We ran r2SCAN on an H atom (of a hydroxyl; nearest O at 0.967 and 2.32 Å; its O has In at 2.22 Å (which has 6 O), In at 2.24 Å (3 O), Zn at 2.24 Å (5 O)) at interstitial H (charge -1; as a hydroxyl; nearest metals Zn at 2.5 Å, In at 2.5 Å, In at 2.7 Å, Zn at 2.7 Å and Zn at 2.8 Å) in melt-quenched amorphous InGaZnO4 (quench rate 270 K/ps) (remark: such values missed their lab check, which had only other elements; a learned potential made the glass; the structure isn't a minimum in HSE06; it may ionize in a larger cell; metals trap two of the electrons, and in HSE06 such forms are almost never as stable as charge +1; includes a lasting rearrangement of the glass) and found that its quadrupole coupling C_Q of ²H is 0.297 MHz and its field-gradient asymmetry η is 0.04.